Simulation summary

Sc3RuCo2Sn3 (space group P-62m)
functional: HSE06 hybrid DFT
N(E) within ~0.2 eV of E$_F$: 0.424 states/eV per atom
DOS spin polarization near E$_F$: -37.73 %

Pd$_2$AuBi, (110) thin film, ca. 9 Å thick
functional: r2SCAN meta-GGA
remark: doubtful
N(E) within ~0.2 eV of E$_F$: 0.428 states/eV per atom

TmAu$_2$ (space group I4/mmm)
functional: DFT (PBEsol)
N(E) within ~0.2 eV of E$_F$: 3.084 states/eV per atom
mean Fermi speed: 0.862 10⁵ m/s
DOS spin polarization near E$_F$: -87.44 %
largest local spin magnetic moment μ$_{spin}$: 1.435 μ_B

(10$\bar{1}$0)-oriented Sc$_3$RhNi$_2$Sn$_3$ surface (space group P$\bar{6}$2m), 6.3 Å slab
functional: HSE06 hybrid DFT
N(E) within ~0.2 eV of E$_F$: 0.452 states/eV per atom

(11$\bar{2}$0)-oriented PdAuSnSb surface (space group P3m1), 4.2 Å slab
functional: DFT-LDA
N(E) within ~0.2 eV of E$_F$: 0.511 states/eV per atom

(100)-oriented BaPt$_4$Si$_4$ surface (space group I4/m), 12.7 Å slab
functional: HSE06 hybrid DFT
N(E) within ~0.2 eV of E$_F$: 0.255 states/eV per atom

TaNbCSe$_2$ (space group P3m1)
functional: MS-B86bl
N(E) within ~0.2 eV of E$_F$: 0.192 states/eV per atom

(110)-oriented Ca$_5$Mg surface (space group P4/mmm), 11.1 Å slab
functional: DFT (PBEsol)
remark: doubtful
N(E) within ~0.2 eV of E$_F$: 1.232 states/eV per atom

(010)-oriented ZrTaW$_2$C$_4$ surface (space group P2$_1$/m), 4.7 Å slab
functional: DFT (PBEsol)
N(E) within ~0.2 eV of E$_F$: 0.520 states/eV per atom

MgGa2Al2 (space group I4/mmm), (100) surface, 10.3 Å film
functional: r2SCAN meta-GGA
remark: doubtful
N(E) within ~0.2 eV of E$_F$: 0.352 states/eV per atom

BaSrCuGe (space group R3m), (11-20) surface, 8.6 Å film
functional: r²SCAN+rVV10
N(E) within ~0.2 eV of E$_F$: 0.613 states/eV per atom

OsTlOCl$_4$ (space group C2/m), atomically thin sheet, number of layers: 2
functional: r²SCAN+rVV10
N(E) within ~0.2 eV of E$_F$: 0.444 states/eV per atom